crystal & case & functional & remark & result \\
\hline
O at the coincidence-site interface joining W(001) to TiN(001) & areal solute density 1/0.80 nm⁻², commensurate 8:9 surface cells, θ = 45°, ε(TiN) = -0.2%, -0.2% & r²SCAN & not checked against measurements; an idealized interface, with no sites tried inside the TiN & bulk-to-free-surface segregation energy of an interstitial solute, bulk W to TiN fracture surface (negative ⇒ segregation favoured) -3.99 eV \\
bcc W Σ5 (210)[001] symmetrical tilt grain boundary with O impurity & 1 solute atom per 0.90 nm² & r²SCAN & not checked against measurements & FS segregation energy with the solute in its most stable site on either fracture surface, interstitial site in bulk W as zero (negative = bound) -5.77 eV \\